Computed values

W2VSe6 (space group Cm) | r2SCAN+D3(BJ) | N(E) within ~0.2 eV of E_F: 0.430 states/eV per atom
NbNi2Si2 (space group I4/mmm) | r2SCAN meta-GGA | N(E) within ~0.2 eV of E_F: 0.536 states/eV per atom
AlB2 (space group P6/mmm), -1% uniaxial strain along [1-100] | DFT-LDA | N(E) within ~0.2 eV of E_F: 0.121 states/eV per atom | strain energy E_s: 1.599 meV per atom | longitudinal stress in uniaxial tension (+) or compression (−): -6.037 GPa
Mo4CrMn3 (space group P4/mmm), +2% biaxial strain in the (001) plane | DFT (PBEsol) | N(E) within ~0.2 eV of E_F: 1.315 states/eV per atom | spin polarization around the Fermi energy: 36.96 % | largest on-site spin moment: 0.762 μB | strain energy E_s: 11.09 meV per atom | avg. in-plane stress (+ = tension): 6.047 GPa
CuInSn6 (space group R-3) | r2SCAN+SOC | N(E) within ~0.2 eV of E_F: 0.467 states/eV per atom
Hf2Ni3CuAl2 (space group P3m1) | rSCAN | N(E) within ~0.2 eV of E_F: 0.382 states/eV per atom
MnRhBi3 (space group Cmmm) | r2SCAN meta-GGA | N(E) within ~0.2 eV of E_F: 0.468 states/eV per atom | spin polarization around the Fermi energy: 1.93 % | largest on-site spin moment: 4.253 μB
Li3Ga (space group Fm-3m) | DFT-LDA | N(E) within ~0.2 eV of E_F: 0.397 states/eV per atom | Fermi velocity averaged over the Fermi surface: 8.081 10⁵ m/s
Pb2RuTaO6 (space group P4/mmm), -1% biaxial strain in the (110) plane | DFT (PBEsol) | N(E) within ~0.2 eV of E_F: 0.316 states/eV per atom | spin polarization around the Fermi energy: -36.61 % | largest on-site spin moment: 0.538 μB | strain energy E_s: 2.513 meV per atom | avg. in-plane stress (+ = tension): -2.947 GPa
Mg3Lu4Al (space group P4/mmm), +1.2% biaxial strain in the (001) plane | r2SCAN meta-GGA | N(E) within ~0.2 eV of E_F: 0.720 states/eV per atom | strain energy E_s: 1.335 meV per atom | avg. in-plane stress (+ = tension): 0.808 GPa
AgIn2LaBi2 (space group P-3m1) | r2SCAN meta-GGA | N(E) within ~0.2 eV of E_F: 0.551 states/eV per atom
Sc2Ga3 (space group Immm) | DFT (PBEsol) | N(E) within ~0.2 eV of E_F: 0.749 states/eV per atom
NbNi5 (space group F-43m) | TM | N(E) within ~0.2 eV of E_F: 0.743 states/eV per atom
Mo4GeC2As (space group P-6m2), on the lattice of Cr4GeC2As | r2SCAN meta-GGA | N(E) within ~0.2 eV of E_F: 0.503 states/eV per atom
MoIr3Pt2 (space group C2/m) | r2SCAN meta-GGA | N(E) within ~0.2 eV of E_F: 0.821 states/eV per atom
WMoP2Sb2 (space group Cm), +1.2% biaxial strain in the (001) plane | SCAN | N(E) within ~0.2 eV of E_F: 0.198 states/eV per atom